formula; space group; method; result
NiTe2O5; Pnma, No. 62; r2SCANh; calculated band gap 3.75 eV
γ-ZrH; P42/mmc; r²SCAN; "ratio of the second-greatest to the greatest of the three principal plasma energies 0.62; share of sunlight that a flat surface absorbs 46 %; transmittance of daylight through a film 10 nm thick 28 %; plasmonic quality −ε1/ε2 at 633 nm 0.00; reflectance at 633 nm 50 %; contrast of the reflectance between polarisations at 633 nm 5 points"